Simulation summary

Calculations on Al<sub>2</sub>Ga<sub>4</sub>La<sub>3</sub> (C2/m) with DFT (r2SCAN) yield an ε<sub>2</sub>^inter(0.5 eV) of 12, an ε<sub>2</sub>^inter(0.75 eV) of 12, an ε<sub>2</sub>^inter(1 eV) of 14, an ε<sub>2</sub>^inter(1.25 eV) of 18, an ε<sub>2</sub>^inter(1.5 eV) of 24 and an ε<sub>2</sub>^inter(2 eV) of 15.